First-principles data

PET-OMat-S (machine-learned potential) gives ordered Mg0.5Zn0.5O (space group R-3m) (biaxially strained by +0.75% in the (0001) plane) (remark: without LO-TO splitting) an ω_max(Γ) of 511 cm^-1.
DFT (PBEsol) gives AlCo6Mo (space group P4/mmm) a DOS near E_F (about ±0.2 eV) of 1.146 states/eV per atom, an electron spin polarization in an energy window around E_F of -17.75 % and a highest spin moment of any atom of 0.321 μ_B.
DFT (PBE) predicts that ZnPt2In3 (space group R3m) has an E_form of -0.4 eV/atom.
r²SCAN+D3(BJ) predicts that Au2ScGaSe4 (space group P-3m1) has an incompressibility of 63 GPa.